Computed values

ordered BaTa0.5Nb0.5O3 (Fm-3m); DFT-HSE06 (remark: doubtful: it includes the strain energy of another functional's geometry); formation energy -2.97 eV atom⁻¹
ordered K0.5Na0.5PbBr3 (R3); DFT-PBEsol; formation energy -1.32 eV atom⁻¹
ordered Bi2Te2Se0.5S0.5 (P2/m); rVV10; formation energy -0.31 eV atom⁻¹
MgGeZn2O4 (Pmm2); r2SCAN-L (remark: doubtful: it includes the strain energy of another functional's geometry); formation energy -1.68 eV atom⁻¹
ordered Cd2PbSe1.5S0.5Te (C2); optPBE-vdW; formation energy -0.46 eV atom⁻¹
In2BNP2 (Cm); rev-vdW-DF2 (remark: doubtful: it includes the strain energy of another functional's geometry); formation energy -0.09 eV atom⁻¹
ZrTa2W3 (P2/m); DFT-PBEsol; formation energy 0.04 eV atom⁻¹
Nb3V3Ir2 (R32); PET-MAD-S 1.6 (machine-learned potential); formation energy -0.46 eV atom⁻¹
LiYTe2 (I4_1/amd); r2SCAN+D3(BJ)-ATM; formation energy -1.53 eV atom⁻¹
InAl2NP2 (Imm2); DFT-PBEsol; formation energy -0.53 eV atom⁻¹
Rb2AlH5 (P4/mmm); DFT-r2SCAN; formation energy -0.31 eV atom⁻¹
zinc orthosilicate (Cmc2_1); SevenNet-0+D3(BJ) (machine-learned potential); formation energy -1.91 eV atom⁻¹; vs lab value: Zn2SiO4 (R-3): formation enthalpy -1636.7 kJ/mol, or -2.4233 eV/atom (298 K)
InGeBi (Cm); optB88-vdW (remark: doubtful: it includes the strain energy of another functional's geometry); formation energy 0.19 eV atom⁻¹
KLaHf2O6 (C2/m); DFT-r2SCAN (remark: doubtful: two programs disagree under PBEsol); formation energy -3.37 eV atom⁻¹
Sc2Y (P6/mmm); MACE-MPA-0 (machine-learned potential); formation energy 0.07 eV atom⁻¹
Sr2ZnSbBi (Cmc2_1); PBEsol+D3 (remark: doubtful: it includes the strain energy of another functional's geometry); formation energy -0.76 eV atom⁻¹